Task: estimate the r2SCAN+rVV10 result for Co(CO)3(NO)/Rh(111), clean surface (undissociated, 1.01 molecules/nm²) (remark: at best metastable, as a reacted form is lower in r2SCAN+rVV10).
Answer: d_min(C_ads-Rh_surf) 1.89 angstrom, largest Co-C bond length change, adsorbed minus free molecule 0.253 angstrom, largest C-O bond length change, adsorbed minus free molecule 0.027 angstrom and largest Co-N bond length change, adsorbed minus free molecule -0.019 angstrom